Si(100)-(2×1), with one H on each dimer atom, etch step (*Si)2(*SiH)SnF + HF(g) + H2O(g) → (*Si)2SnF2 + *SiH2 + H2O(g) (HF breaking the Sn-Si dimer bond, with H2O as the proton's relay; Sn in place of the reacting Si atom), 1.18 nm² cell; r2SCAN+rVV10 (remark: its k-points omit Γ, so the gap may be too wide); lowest unoccupied energy level of the slab relative to vacuum after the reaction step and removal of any gaseous product -4.05 eV
amorphous SiO2 with 4.1 OH per nm², reaction O-H* + SiHCl3 → O-SiCl3* + H2 (first ligand exchange), 1.45 nm² cell; HSE06-D3(BJ)//r2SCAN+rVV10 (remark: one patch of a glass that a learned potential made); slab LUMO energy relative to vacuum after the reaction step (any gaseous product removed) -1.75 eV